First-principles data

[HSE06 on r²SCAN geometries] amorphous InGaZnO4, In atom (bonded to 6 O; 3.39 Å from the defect) at an O vacancy holding one H (charge +1; as H on metal; the missing O was bonded to 2 Ga and 1 Zn; nearest metals Ga at 1.8 Å, Zn at 2.0 Å, Ga at 2.8 Å, In at 2.9 Å and In at 3.4 Å) (remark: such values missed their lab check, which had only other elements; a learned potential made the glass; includes a lasting rearrangement of the glass): indium-115 quadrupolar coupling C_Q = -348 MHz